Calculated properties

Ga₂CaSi₂As₂ (space group P-3m1) was studied in a photodiode's simulation (drift-diffusion, with HSE06's gap and carriers and r2SCAN+rVV10's spectrum), where its photodiode bandwidth equals 19.96 GHz, its bandwidth-efficiency product equals 9.80 GHz, its saturation current density equals 2051.2 A/cm² and its quantum efficiency at 850 nm equals 49 %. Within r2SCAN+U, CuLi₅O₃ (space group Pm) (nonmagnetic calculation) is found to have a volume of 9 Å³ per atom. the (01-11) Sn₅As₂Te₂ surface (space group P-3m1) was studied in r2SCAN+rVV10, where its surface energy equals 0.5 J/m². Al₃Ru (space group P4₂/mnm) was studied in HSE, where its theoretical least direct gap equals 1.23 eV. Ru₂SrH₆ (space group Pnma) was studied in HSE, where its volume equals 9 Å³ per atom. Within r2SCAN+rVV10, ZrAl₂MgDy₄O₁₂ (space group P-1) is found to have a formation energy of -3.7 eV per atom. V₃O₇ (space group R3m) was studied in r2SCAN+U (remark: the magnetic order is undecided), where its net magnetic moment equals 0.1 μB per atom. Within r²SCAN, Al₂Bi₅O₁₂ (space group C2/m) is found to have a shear modulus of 50 GPa and a Young's modulus of 132 GPa. Within r²SCAN, ZnBaSi₅ (space group Pnma) is found to have a density of 3.91 g/cm³, an energy above competing phases of 36 meV/atom, a cohesive energy of 4.03 eV/atom and a states at Fermi level of 0.11 per eV per atom. Within r²SCAN, Hf₅S₈ (space group R-3m) is found to have a theoretical band gap of 0.0 eV. Within PBEsol, at 300 K with vibrations, Ag4Zn (space group I4/m) is found to have a volume at 300 K with vibrations by PBEsol of 16.42 Å³ per atom. Within DD-RSH-CAM with spin-orbit coupling, Fr₂GeO₃ (space group C2/m) is found to have a theoretical excess of the least direct gap over the band gap by DD-RSH-CAM of 0.06 eV. As measured, ZnTe (F-43m) has a density of 5.64 g/cm³ (300 K) and a cohesive energy of 109 kcal/mol. sphalerite ZnTe was studied in r²SCAN, where its density equals 5.60 g/cm³, its energy above competing phases equals -403 meV/atom and its cohesive energy equals 2.43 eV/atom. Within r²SCAN, Ir₃RhSb₄Se₄ (space group R3) is found to have a density of 10.19 g/cm³, an energy above competing phases of 1 meV/atom and a cohesive energy of 4.49 eV/atom. Within r²SCAN, Nb2V2C3 (space group C2/m) is found to have a bulk modulus of 235 GPa. BeP₂ (space group C2/c) was studied in HSE, where its theoretical band gap equals 1.5 eV.